Simulation summary

DFT (PBEsol) predicts that perovskite LaLuO3 ((001) film at 0% biaxial strain, space group Pnma, pseudocubic axes a ≤ b) (remark: the same calculation in PBEsol on the r2SCAN+rVV10 structure missed its lab check) has an optical permittivity along a of 4.71, an optical permittivity along b of 4.50 and an optical permittivity along c of 4.71.
RPBE ΔSCF on r2SCAN+rVV10 geometries predicts that a C atom (in C14H17Ru; bonded to 3 C and Ru; one of 2 alike) of the adsorbed product of the step Ru(EtCp)2 → C14H17Ru* + H* (Ru(EtCp)2 dissociates at a C-H bond of an ethyl's CH3) on O-precovered Ru(0001) (0.25 ML, hcp sites, 2×2) (adsorbed at a surface density of 0.99 × 10¹⁴ per cm²) (remark: not checked against measurements; the product may have lower forms; the hole is probably overscreened in this small cell) has a core-level C 1s binding-energy shift (relative to C bonded to 3 C and Ru in gaseous Ru(EtCp)2, after adding the adsorbate-free surface's work function) of -0.07 eV.
DFT (r2SCAN) gives the Cl_O defect in amorphous Ga2O3 (O site originally coordinated by three Ga atoms at 1.90, 1.90 and 1.98 Å) (remark: a learned potential made the glass; not checked against measurements; one site in one model) a transition level below conduction band (+1/-1) of -0.46 eV.
rev-vdW-DF2 gives SiH3N(CH3)2 adsorbed on the Ni/Si-terminated NiSi(111) surface (remark: this method missed its lab check on binding energies; some starts fell apart, so it may be short-lived) a harmonic free energy of adsorption at 10 Pa (200 °C) of 0.21 eV, a harmonic free energy of adsorption at 10 Pa (300 °C) of 0.49 eV and a harmonic free energy of adsorption at 10 Pa (400 °C) of 0.77 eV.
r2SCAN-D4//ωB97X-D3(BJ) gives the gas-phase dissociative electron attachment e⁻ + Al(tBu)Cl2 → AlCl2⁻ + tBu (remark: not checked against measurements) a thermochemical threshold energy at 0 K of 0.56 eV.
TASK gives a Si dangling bond (backed by three C) near the interface of SiO2 on the polar faces of 4H-SiC (0.8 Å into the 4H-SiC from interface 1, the Si face, (0001), of 4H-SiC against SiO2) (remark: one site in one model; shallow levels aren't counted) a stable charge with the Fermi level at the VBM of 4H-SiC of 1 e and a stable charge with the Fermi level at the CBM of 4H-SiC of 0.00 e.
LAK on r2SCAN geometries predicts that an O atom (neighbours Ga at 1.89 Å (which has 3 O), In at 2.15 Å (5 O), In at 2.15 Å (5 O), Ga at 2.25 Å (5 O); 2.53 Å from the defect) at an O vacancy (charge +1; the missing O was bonded to 1 In and 2 Ga; nearest metals Ga at 1.7 Å, In at 2.2 Å, Ga at 2.7 Å, In at 3.4 Å and Ga at 3.4 Å) in a-InGaZnO (In:Ga:Zn = 1:4:1) (remark: not checked against measurements; a learned potential made the glass; this form is never the stable one in HSE06) has an isotropic ¹⁷O hyperfine coupling of -89.0 MHz, a principal ¹⁷O hyperfine value (smallest in size) of -77.0 MHz, a principal ¹⁷O hyperfine value (middle in size) of -77.0 MHz and a principal ¹⁷O hyperfine value (largest in size) of -113 MHz.
DD-r2SCAN predicts that a substitutional copper dopant in diamond-cubic Ge (net magnetization 2 μB (q = -1), 1 μB (q = -2)) (remark: the spin is unsure; depends on the cell's size; such barriers missed their lab check, and real ones can be far lower) has a Marcus capture barrier (electron capture at charge -1) of 0.49 eV and a Marcus capture barrier (hole capture at charge -2) of 0.58 eV.
rev-vdW-DF2 gives CH3C(CH)N adsorbed on the Mo (111) facet a net Bader charge on the adsorbate of -1.54 e, a work function change on adsorption (one adsorbate per 1.2 nm²) of -0.33 eV and a highest harmonic wavenumber of the adsorbate of 3023 cm-1.
r2SCAN-D4/SMD//B3LYP-D4 gives acid hydrolysis of the Si–N bond in the silicon nitride cluster model Si(NH2)3-NHSi(OH)3 by H3O⁺ in aqueous solution (3 additional explicit H₂O, etchant at 1 mol L⁻¹, associative reaction path) (remark: this method missed its lab check) a Gibbs energy of the reactant complex relative to the separated reactants (25 °C) of -23.9 kJ/mol, a Gibbs energy of the first transition state relative to the separated reactants (Si-O forms, 25 °C) of -6.5 kJ/mol, a Gibbs energy of the first intermediate relative to the separated reactants (adduct, 25 °C) of -22.0 kJ/mol, a Gibbs energy of the second intermediate relative to the separated reactants (adduct, 25 °C) of -16.1 kJ/mol, a Gibbs energy of the third transition state relative to the separated reactants (2 H transfers, 25 °C) of -19.8 kJ/mol and a Gibbs energy of the third intermediate relative to the separated reactants (adduct, 25 °C) of -86.4 kJ/mol.
DFT (PBEsol) gives Li3Au [Fm-3m, cubic] (geometry optimized at the r²SCAN level) (remark: the lattice has imaginary phonons at 295 K in one or more functionals) a ballistic conductance per area (across the (001) plane) of 0.635 ×10¹⁵ S/m², a ballistic conductance per area (across the (110) plane) of 0.578 ×10¹⁵ S/m² and a ballistic conductance per area (across the (111) plane) of 0.617 ×10¹⁵ S/m².
HSE06+D3(BJ)//r2SCAN+rVV10 gives the Mo4 cluster on a (101)-oriented α-cristobalite SiO2 substrate with a surface density of 4.9 Si-H/nm² (lowest-lying isomer found, unreacted with the support) (remark: the same calculation in r2SCAN+rVV10 missed its lab check; rests on an intact structure that is metastable against reacting with the surface; the heaped form may be barely stable, or a saddle) a binding energy per atom against isolated adatoms (positive if bound) of 1.86 eV, a binding energy per atom against free atoms (positive if bound) of 2.24 eV and an energy to split into adsorbed clusters of 2 and 2 atoms of 2.91 eV.
RPBE//r2SCAN+rVV10 gives the reaction MoOCl4 → MoCl4* + O* on clean Ta(110) (A = 1.23 nm² per cell) (remark: r2SCAN+rVV10 missed its lab check on barriers; a higher saddle may lie on the way) a transition-state energy (relative to the separated reactants) of -5.30 eV and a largest barrier from a minimum on the path itself of 0.28 eV.
ωB97M-V//ωB97X-D3(BJ) predicts that the EI fragmentation LuF + e⁻ → F⁺ + Lu + 2e⁻ in the gas phase (remark: not checked against measurements; includes a large, rough spin-orbit shift; an atom's spin-orbit lowering may be too small) has a thermochemical threshold energy at 0 K of 24.76 eV.
RPBE at r2SCAN's lattice predicts that a hydrogen interstitial complexed with a substitutional gold dopant in Si-I (charge state +1, C1 symmetry) has a bond length H-Si (at the defect, 64-site cell, one k-point) of 1.669 Å.
r2SCAN-D4/SMD//B3LYP-D4 with 12 explicit outer waters gives aqueous complex formation ([Sr(H2O)9]^2+ + SO4^2- = [Sr(SO4)(H2O)7] + 2 H2O) (ligand, in any protonation state: sulfate) (remark: the same calculation in ωB97M-V/SMD missed its lab check; the method's mean absolute error on like measurements is 1.9 log units) a log10 of the binding constant at 25 °C of 1.4.
r2SCAN + defect scattering theory gives palladium replacing scandium in Al3Sc [Pm-3m, cubic] (remark: not checked against measurements) a residual resistivity in the dilute limit of 22.3 μΩ cm per at.%.
DFT (r2SCAN) gives interstitial H in amorphous In-Ga oxide (In:Ga = 1:5) (charge -1, as a hydroxyl whose O is bonded to Ga at 1.87 Å, Ga at 2.29 Å, with the next O 2.04 Å from H) (remark: a learned potential made the glass; this method's wavenumbers just missed their lab check) a harmonic O-H stretch wavenumber of 3661 cm-1, a O-H bond length of 0.969 Å and a Bader charge of H of 0.58 e.
HSE06-D3(BJ) on r2SCAN+rVV10 geometries gives one Cl atom on free-standing graphene with a single C vacancy (remark: r2SCAN+rVV10 missed the one such barrier measured; partly strain, at r2SCAN+rVV10's lattice constant) an energy relative to the free atom (at the transition state for passing through) of 0.96 eV and an energy relative to ½ Cl2 (at the transition state for passing through) of 2.28 eV.
r2SCAN+rVV10 predicts that Ce-doped polar orthorhombic Hf0.5Zr0.5O2 (Pca2₁) with Ce on 3.12% of cation sites (zero stress, single Zr16Hf15CeO64 SQS cell, homogeneous polarization switching with polar and spacer layers interchanged) (remark: another path to the same state is lower) has a volume per cation site (at the transition state) of 36.04 Å³ and a theoretical band gap (at the transition state) of 2.56 eV.
HSE06-D3(BJ)//r2SCAN+rVV10 predicts that the etch step (*N)2(*NH)SiF + HF(g) + H2O(g) → (*N)(*NH)SiF2 + *NH + H2O(g) (HF breaking the Si-N back bond (to *N), with H2O as the proton's relay) on amorphous Si3N4 with 4.3 NH2 and 4.3 NH per nm² (at the Si that starts bonded to F at 1.61, N at 1.70, N at 1.78 and N at 1.82 Å, whose 1.78 Å bond breaks, 1.16 nm² cell) (remark: r2SCAN+rVV10 missed its lab check on barriers; a lower path may exist; its edge-sharing tetrahedra may be unusually reactive; one patch of a glass that a learned potential made; one site of one small amorphous model; the surface is metastable, as it has a lower form) has an activation barrier (from the adsorbed state) of 1.64 eV, a transition-state energy (relative to the separated reactants) of 0.34 eV and a reverse barrier (from the adsorbed products) of 2.10 eV.
B2GP-PLYP-D3(BJ)//ωB97X-D3(BJ) predicts that gaseous CuFCl (name: chlorofluorocopper) (remark: not checked against measurements) has a vertical electron affinity of 4.35 eV, an adiabatic electron affinity of 4.38 eV and an anion vertical detachment energy of 4.53 eV.
ωB97M-V//ωB97X-D3(BJ) gives the gas-phase ion-pair formation e⁻ + Al(EtCp)Me → Al(EtCp)⁺ + CH3⁻ + e⁻ (remark: not checked against measurements) a thermochemical threshold energy at 0 K of 8.41 eV.
RPBE//rev-vdW-DF2 gives H2(ads) → 2 H(ads) on Rh(111) with 11.9 preadsorbed O atoms per nm² (in-plane cell area 1.01 nm²) a reverse activation barrier from the separately adsorbed products of 0.41 eV, an energy of the transition state relative to the gas-phase reactant of 0.33 eV and an energy of the transition state less that on the clean surface, both relative to the gas of 0.52 eV.
DFT (PBEsol) gives an oxygen interstitial in Ru2Si [Pnma, orthorhombic] (remark: not checked against measurements) a formation energy relative to that of O's most stable site (extreme Ru-rich limit, where a native defect costs no energy) of 0.00 eV, a formation energy relative to that of O's most stable site (extreme Si-rich limit, where a native defect costs no energy) of 0.09 eV and a formation energy relative to that of O's most stable site (chemical potentials midway between their two extremes) of 0.00 eV.
r2SCAN+rVV10 predicts that AlN (wurtzite), Li content 4.17% and Ti content 8.33% of cation sites (σ = 0, single SQS configuration, Al42Ti4Li2N48) has a volume per cation site of 21.08 Å³, a c/a ratio of 1.590 and a mean internal parameter u of 0.3832.
hybrid DFT (HSE06) gives a Ga atom (bonded to 1 H at 1.83 Å and 4 N at 1.98 to 2.03 Å; bonded to the added H; 6.1 Å into the Al0.25Ga0.75N from the interface at the N face (000-1) of GaN) at interstitial H (charge -1; 5.4 Å into the Al0.25Ga0.75N from the interface at the N face (000-1) of GaN) in a stack of epitaxial Al0.25Ga0.75N on GaN(0001) with no misfit strain relaxation (remark: one small model of the interface; the alloy is an ordered stand-in) an intrinsic-atomic-orbital (IAO) charge of Ga (ground state) of 0.82 e.
RPBE at r2SCAN's lattice predicts that a hydrogen interstitial complexed with vanadium replacing silicon in 4H-SiC [P6_3mc, hexagonal] (4H polytype, charge +2, C3v symmetry, local vibrational mode: the only one found about its light atoms, mainly a stretch of C-H) (remark: further local modes may be missing) has a harmonic wavenumber of 3099 cm-1.
HISS predicts that a near-interface Ga vacancy with added H in an amorphous HfO2/amorphous InGa3Zn2O8 stack (at a depth of 3.0 Å in amorphous InGa3Zn2O8 from interface 1) (remark: one site in one model; a metastable level in HSE06; the glass itself may hold the carrier; includes a wider rearrangement of the stack; the same calculation in HSE06 missed its lab check) has a transition level above valence band of amorphous InGa3Zn2O8 (0/-1) of 3.15 eV.
ωB97M-V//ωB97X-D3(BJ) predicts that gaseous AgO (name: silver monoxide) has a ground-state spin multiplicity of 2.
r2SCAN with HSE06 band edges + a polaron self-interaction correction predicts that titanium replacing tin in cassiterite (SnO2) (remark: less sure for a partly filled d or f shell; the host's gap may be too narrow; this method missed its lab check) has a transition level above valence band (+1/0) of 0.35 eV and a transition level below conduction band (+1/0) of 2.50 eV.
LAK with a full core hole on r2SCAN geometries predicts that an O atom (neighbours Zn at 1.89 Å (which has 4 O), Zn at 1.96 Å (4 O), In at 2.05 Å (4 O), In at 2.62 Å (6 O); 1.84 Å from the defect) at an O vacancy (charge +2; the missing O was bonded to 2 In, 1 Ga and 1 Zn; nearest metals Zn at 2.0 Å, In at 2.2 Å, Ga at 2.3 Å, In at 2.6 Å and Zn at 3.1 Å) in a-InGaZnO (In:Ga:Zn = 4:2:3) (broadening of 1 eV, energy axis shifted so the ZnO peak matches experiment) (remark: not checked against measurements; a learned potential made the glass) has a peak cross-section of the O K-edge absorption (1st of 3 peaks) of 0.95 Mb, a peak cross-section of the O K-edge absorption (2nd of 3 peaks) of 0.90 Mb and a peak cross-section of the O K-edge absorption (3rd of 3 peaks) of 0.55 Mb.